First-principles data

We ran HSE on a neutral Zr vacancy (next to 4 Ag and 8 Zr) in HfZr4Ag (#123) (24-site supercell, all Δμ = 0 relative to the elemental phases) (remark: doubtful: it includes the strain energy of another functional's geometry) and found that its defect formation energy is 2.41 eV.